DFT results

wurtzite beryllium oxide (P63mc), point defect Mo_i by HSE06 (remark: a lower state may be missing; less sure for a partly filled d or f shell; the host's gap may be too narrow; the guest may have taken a host atom's site; this method missed its lab check) => transition level above valence band (+4/+3) 1.32 eV, transition level below conduction band (+4/+3) 8.25 eV
α-quartz germanium dioxide, point defect H_i by DD-RSH-CAM (remark: the host's gap may be too wide; not checked against measurements) => transition level above valence band (+1/-1) 6.95 eV, transition level below conduction band (+1/-1) 1.71 eV
hexagonal La2O3 (P-3m1), N on O's site next to a vacancy of La, in its lowest form at each charge by r²SCAN (remark: not checked against measurements) => transition level above valence band (+2/+1) 1.59 eV, pressure coefficient of the transition level's height above the valence band (+2/+1) -28 meV/GPa, pressure coefficient of the transition level's depth below the conduction band (+2/+1) 30 meV/GPa
3C-silicon carbide, point defect Co_i by DD-RSH-CAM (remark: a lower state may be missing; less sure for a partly filled d or f shell; a charge may not be stable; this method missed its lab check) => transition level above valence band (+2/+1) 0.24 eV, transition level below conduction band (+2/+1) 2.21 eV
HfZrO4 (Cmmm), As on O's site, on the 4g site with 1 Hf + 2 Zr neighbours at a mean 2.10 Å by HSE06 (remark: an unsure finite-size correction; the host's gap may be too narrow; not checked against measurements) => transition level above valence band (+5/+3) 2.70 eV, transition level below conduction band (+5/+3) 2.62 eV
gallium nitride (GaN), (Vac_N + In_Ga) complex, total magnetic moment 0 μB for q = +3 and 1 μB for q = +2 by r²SCAN (remark: one charge would lose its carrier to a band; this method missed its lab check) => transition level above valence band (+3/+2) -0.52 eV, transition level below conduction band (+3/+2) 2.89 eV
substitutional Re on the Hf site in freestanding 1T-HfSe2 monolayer by r²SCAN+rVV10 (remark: such values missed their lab check) => transition level above valence band (0/-1) 0.87 eV, transition level below conduction band (0/-1) 0.08 eV, transition level relative to the vacuum level (0/-1) -5.03 eV, transition level above valence band (-1/-2) 1.25 eV, transition level below conduction band (-1/-2) -0.30 eV, transition level relative to the vacuum level (-1/-2) -4.64 eV
W interstitial within a freestanding 2H-WS2 monolayer by dielectric-dependent range-separated hybrid r²SCAN (remark: the same atoms are lower as another defect; such values missed their lab check) => transition level above valence band (+1/0) 0.50 eV, transition level below conduction band (+1/0) 2.43 eV, transition level relative to the vacuum level (+1/0) -5.94 eV, transition level above valence band (0/-1) 2.75 eV, transition level below conduction band (0/-1) 0.18 eV, transition level relative to the vacuum level (0/-1) -3.69 eV
Si on Se's site in free-standing monolayer 2H-MoSe2 by r²SCAN+rVV10 (remark: such values missed their lab check) => transition level above valence band (0/-1) 0.96 eV, transition level below conduction band (0/-1) 0.61 eV, transition level relative to the vacuum level (0/-1) -4.62 eV
B-niobium pentoxide (C2/c), point defect As_i by HSE06 (remark: a lower state may be missing; an unsure finite-size correction; the host's gap is unsure; this method missed its lab check) => transition level above valence band (+5/+3) 2.84 eV, transition level below conduction band (+5/+3) 1.33 eV
MgO (Fm-3m), S on O's site by DD-RSH-CAM (remark: the host's gap may be too wide) => transition level above valence band (+4/+3) 0.53 eV, transition level below conduction band (+4/+3) 8.00 eV, transition level above valence band (+3/+1) 1.39 eV, transition level below conduction band (+3/+1) 7.13 eV, transition level above valence band (+1/0) 1.73 eV, transition level below conduction band (+1/0) 6.80 eV
Ge on In's site beside a vacancy of Se in free-standing monolayer InSe by HSE06 (remark: the defect holds the carrier little better than the perfect sheet does; such values missed their lab check) => transition level above valence band (+2/+1) -0.43 eV, transition level below conduction band (+2/+1) 2.69 eV, transition level relative to the vacuum level (+2/+1) -6.86 eV
monoclinic IGZO (InGaZnO4) (P2/m), (N_O + N_O) complex, cation-ordered structure, lowest-energy configuration for each charge state by DD-r²SCAN (remark: the spin is unsure; its two charges lie on unlike sites or axes; not checked against measurements) => transition level above valence band (+2/+1) 2.58 eV, pressure coefficient of the transition level's height above the valence band (+2/+1) -49 meV/GPa, pressure coefficient of the transition level's depth below the conduction band (+2/+1) 72 meV/GPa
tetragonal hafnium oxide, point defect Nb_Hf by G0W0 from r²SCAN + r²SCAN relaxation energies (remark: less sure for a partly filled d or f shell; the host's gap may be too narrow; not converged with the cell's size; not checked against measurements) => transition level above valence band (+1/0) 4.17 eV
S adsorbed on free-standing monolayer 1T-SnS2 by dielectric-dependent range-separated hybrid r²SCAN (remark: one charge is never the lowest in HSE06 (negative U); such values missed their lab check) => transition level above valence band (+2/+1) 1.20 eV, transition level below conduction band (+2/+1) 2.38 eV, transition level relative to the vacuum level (+2/+1) -6.82 eV, transition level above valence band (+1/0) 1.18 eV, transition level below conduction band (+1/0) 2.40 eV, transition level relative to the vacuum level (+1/0) -6.84 eV
substitutional F on the Se site in freestanding 1T-ZrSe2 monolayer by r²SCAN+rVV10 with spin–orbit coupling (remark: a shallow level, mostly set by the cell's size; depends on the cell's size; such values missed their lab check) => transition level above valence band (+1/0) 0.55 eV, transition level below conduction band (+1/0) 0.14 eV, transition level relative to the vacuum level (+1/0) -5.29 eV
tetragonal PbTiO3 (P4mm), interstitial P by HSE06 (remark: a lower state may be missing; the host's gap is unsure; this method missed its lab check) => transition level above valence band (+3/-1) 2.47 eV, transition level below conduction band (+3/-1) 0.67 eV
N-doped amorphous In-Ga-O (one N_O, In:Ga = 2:1), O site, original bond lengths Ga–O 1.85 Å, In–O 2.17 Å, In–O 2.18 Å, Ga–O 2.23 Å by r²SCAN (remark: a learned potential made the glass; not checked against measurements, and a related check on crystals missed; one site in one model) => transition level above valence band (+1/-1) 0.88 eV
Ta3N5 (Cmcm), C on Ta's site, on the 8f site with 6 N neighbours at a mean 2.09 Å by r²SCAN with HSE06 band edges (remark: this method missed its lab check) => transition level above valence band (+3/-1) 0.86 eV, transition level below conduction band (+3/-1) 1.41 eV
ferroelectric lithium niobate, point defect S_O by DD-RSH-CAM (remark: a less sure level) => transition level above valence band (+2/0) 3.51 eV, transition level below conduction band (+2/0) 2.78 eV
ferroelectric orthorhombic zirconia, point defect Cu_Zr by HSE06 (remark: less sure for a partly filled d or f shell; the host's gap may be too narrow; this method missed its lab check) => transition level above valence band (-2/-3) 3.86 eV, transition level below conduction band (-2/-3) 1.66 eV
interstitial Ca atom in organosilicate glass (SiCOH) with 25% CH2 bridges, most stable site in each amorphous cell, cell-averaged by r²SCAN+rVV10 on r²SCAN geometries (remark: not checked against measurements; the glass is a bond-switching model) => transition level above valence band (+2/0) 3.07 eV
rutile SnO2 (P42/mnm), F on O's site next to a vacancy of Sn, in its lowest form at each charge by r²SCAN (remark: not checked against measurements) => transition level above valence band (-2/-3) 1.27 eV, pressure coefficient of the transition level's height above the valence band (-2/-3) 10 meV/GPa, pressure coefficient of the transition level's depth below the conduction band (-2/-3) 44 meV/GPa
tellurantimony (antimony telluride), point defect Cu_i by DD-RSH-CAM + a hydrogenic model with r²SCAN's band mass (remark: an unsure finite-size correction; a lower state may be missing; spin-orbit coupling matters here, and is left out; less sure for a partly filled d or f shell; this method missed its lab check) => transition level above valence band (+1/0) 0.28 eV, transition level below conduction band (+1/0) 0.00 eV